First-principles data

compound & case & method & remark & ΔE$_{ads}$ for the molecularly adsorbed state (negative = stable) [eV] \\
\hline
amorphous Si3N4 with 4.3 NH2 and 4.3 NH per nm² & HfCl4 adsorbed on a full inhibitor layer of hexafluoroacetylacetone (enol) (bound by Hhfac + NH2* → C5HO2F6* + NH3; 1.7 per nm²), 1.16 nm² cell & HSE06-D3(BJ)//r²SCAN+rVV10 & not checked against measurements; one patch of a glass that a learned potential made; the slab has a lower form & -0.83 \\
methylated a-SiO$_2$ (SiOCH model) with 2.8 Si-CH$_3$ and 1.4 OH per nm² & MoOF4 adsorbed, slab cell with a surface area of 1.45 nm² & optB88-vdW//r²SCAN+rVV10 & not checked against measurements; one patch of a glass that a learned potential made; the slab may have a lower form & -0.88 \\